Calculated properties

[SCAN] tetragonal CsMg2Cd2As3 (P4mm, tetragonal): me* = 0.27 m_0
[mBJ] tetragonal BeMgSi2P4 (I-4, tetragonal): me* = 0.40 m_0
[TASK] tetragonal Mg4S2SeTe (I-42m, tetragonal): me* = 0.36 m_0
[hybrid DFT (HSE06)] SnGe2Si2 (Cm): me* = 0.23 m_0
[r2SCAN+rVV10] monoclinic Re2MoS3Se2Te (Cm, monoclinic) (remark: doubtful: the gap is so narrow that the bands may be inverted): me* = 0.74 m_0
[DFT (PBEsol)] orthorhombic Li4Be4AsP3 (Imm2, orthorhombic): me* = 0.26 m_0
[HSE06+D3(BJ)] monoclinic La4TeSe3At4 (Cm, monoclinic): me* = 1.18 m_0
[DFT (r2SCAN)] rhombohedral Sc2In2GaN5 (R-3m, rhombohedral) (remark: doubtful): me* = 0.51 m_0
[DFT (PBEsol)] monoclinic Sr2Ca4TeSe2S3 (C2, monoclinic) (remark: doubtful): me* = 0.38 m_0
[GAM] rhombohedral YCuOS (R-3m, rhombohedral) (remark: doubtful): me* = 0.37 m_0
[r2SCAN+D3(BJ)-ATM] orthorhombic Ba2CaF6 (Immm, orthorhombic): me* = 0.53 m_0
[hybrid DFT (HSE06)] rhombohedral BaSrNBr (R3m, rhombohedral): me* = 0.64 m_0